Ta5Mo (space group No. 65) / DFT (PBEsol) / density of states within about 0.4 eV of the Fermi level 1.144 states/eV per atom / shear modulus (Hill average) 67.38 GPa / Young's modulus (Hill average) 183.3 GPa / highest zone-centre vibration of the computed cell 197.6 cm⁻¹ / Poisson's ratio (Hill average) 0.360 / longitudinal speed of sound in a polycrystal 4.373 km/s
K3Hf2ZrTe6 (space group No. 8) / DFT (PBEsol) (remark: doubtful: it relaxed to a cell whose proportions differ from the given one's by over 8%) / density of states within about 0.4 eV of the Fermi level 0.464 states/eV per atom / shear modulus (Hill average) 20.90 GPa / Young's modulus (Hill average) 53.00 GPa / highest zone-centre vibration of the computed cell 204.4 cm⁻¹ / energy of mixing from KZrTe2 and KHfTe2 in the R3m structure -1.650 meV/atom / Poisson's ratio (Hill average) 0.268
HfTiNi2W2 (space group Imm2) / MS1 / density of states within about 0.4 eV of the Fermi level 1.127 states/eV per atom
Mo3TeS8 (space group No. 166) / vdW-DF-cx / density of states within about 0.4 eV of the Fermi level 0.728 states/eV per atom / spin polarisation near the Fermi level 5.55 % / largest spin moment on one atom 0.415 μB
Cr2MoFe (space group No. 166) / DFT (r2SCAN) (remark: doubtful) / density of states within about 0.4 eV of the Fermi level 0.884 states/eV per atom / largest spin moment on one atom 2.641 μB
MoSn2 (space group No. 140) / DFT (r2SCAN) / density of states within about 0.4 eV of the Fermi level 0.441 states/eV per atom
TiMn3Au8 (space group No. 71) / DFT (r2SCAN) / density of states within about 0.4 eV of the Fermi level 0.365 states/eV per atom / spin polarisation near the Fermi level 9.34 % / highest zone-centre vibration of the computed cell 224.0 cm⁻¹ / largest spin moment on one atom 4.292 μB / energy of mixing from MnAu2 and TiAu2 in the I4/mmm structure 0.997 meV/atom
La2W4Si3GeC2 (space group No. 107) / DFT (r2SCAN) / density of states within about 0.4 eV of the Fermi level 0.395 states/eV per atom / highest zone-centre vibration of the computed cell 739.7 cm⁻¹ / energy of mixing from LaW2Si2C and LaW2Ge2C in the P4/mmm structure -2.623 meV/atom
Mn3Si (space group No. 223) / DFT (LDA) / density of states within about 0.4 eV of the Fermi level 1.512 states/eV per atom / spin polarisation near the Fermi level 12.17 % / largest spin moment on one atom 0.284 μB [experimental value: Mn3Si (D0_3, Fm-3m): ordered moment 0.19 μB (for Mn, 4.2 K, B/D sites)]
Hf2ZrGa3Al6 (space group No. 69) / optB88-vdW / density of states within about 0.4 eV of the Fermi level 0.321 states/eV per atom
SrTaP2O8 (space group No. 12) / DFT (PBEsol) / density of states within about 0.4 eV of the Fermi level 0.421 states/eV per atom / shear modulus (Hill average) 35.63 GPa / Young's modulus (Hill average) 91.12 GPa / Poisson's ratio (Hill average) 0.279 / longitudinal speed of sound in a polycrystal 4.973 km/s / transverse speed of sound in a polycrystal 2.755 km/s
V3Re2WP6 (space group P-31m) / DFT (PBEsol) / density of states within about 0.4 eV of the Fermi level 0.458 states/eV per atom / shear modulus (Hill average) 150.2 GPa / Young's modulus (Hill average) 369.4 GPa / highest zone-centre vibration of the computed cell 461.5 cm⁻¹ / energy of mixing from VWP2 and VReP2 in the P-3m1 structure -9.421 meV/atom / Poisson's ratio (Hill average) 0.230
MgAlB4 (space group No. 191), superlattice period 1 + 1 / DFT (r2SCAN) / density of states within about 0.4 eV of the Fermi level 0.105 states/eV per atom / Drude plasma energy (mean over directions) 6.278 eV / Drude plasma energy (in the basal plane) 6.654 eV / Drude plasma energy (along c) 5.447 eV / resistivity times mean free path, ρλ (mean over directions) 15.19 10⁻¹⁶ Ω m² / resistivity times mean free path, ρλ (in the basal plane) 13.95 10⁻¹⁶ Ω m²
Nb3Mo2Ru (space group P4/mmm) / hybrid DFT (HSE06) / density of states within about 0.4 eV of the Fermi level 0.478 states/eV per atom
Ta2V4N3 (space group C2/m) / DFT (LDA) / density of states within about 0.4 eV of the Fermi level 0.586 states/eV per atom
SrAg4Zn (space group P-6m2) / optB88-vdW (remark: doubtful) / density of states within about 0.4 eV of the Fermi level 0.379 states/eV per atom